Computed values

Task: estimate the r2SCAN+D3(BJ) result for the (11-20) surface of rhombohedral ordered Sc0.5In0.5N [R-3m, no. 166] (d_slab = 14.8 Å).
Answer: computed min. direct gap 0.818 eV

Q: What does rVV10 give for rhombohedral GeBi2Te4 [R3m, no. 160]?
A: The E_form is -0.18 eV/atom.
Measurements on GeBi2Te4 (R-3m) find a formation enthalpy of -114 kJ/mol.